Simulation summary

When Zr4O2N3F3 (space group P1) is calculated with GLLB-SC, the band gap calculated with the GLLB-SC functional is 4.47 eV.